First-principles data

r²SCAN run on TaBiS4 [I4_1/a] finished: density = 5.976 g/cm³, mean distance to the nearest neighbour = 2.387 Å, lattice constant a = 6.313 Å, lattice constant c = 14.45 Å, mean distance from the S site to its first shell of neighbours = 2.288 Å
r2SCAN+rVV10 run on GeClBr [C2/m], at 4 GPa finished: lowest optical phonon at the zone centre (negative if imaginary) = 60.36 cm⁻¹
BEEF-vdW run on Ag2PdNiO4 [P2/m], +2% biaxial strain in the (001) plane finished: lowest optical phonon at the zone centre (negative if imaginary) = 39.36 cm⁻¹
PET-OMat-S (machine-learned potential) run on IrTaSi2 [Pmc2_1] finished: shear modulus (Hill average) = 45.51 GPa, Young's modulus (Hill average) = 126.5 GPa, Poisson's ratio (Hill average) = 0.390, longitudinal speed of sound in a polycrystal = 4.590 km/s, transverse speed of sound in a polycrystal = 1.947 km/s, elastic Debye temperature = 266.6 K
HSE06 run on Cd2Pb2SeS3 [C2] finished: theoretical band gap = 0.93 eV
r2SCAN+rVV10 run on Tl2SeSO5 [P1] finished: formation energy = -1.03 eV per atom
LDA run on RuLa2Ba [R3m] (remark: doubtful) finished: mean Fermi velocity = 2.578 10⁵ m/s
LAK run on Hf2CN [I4_1/amd] finished: volume = 12.2 Å³ per atom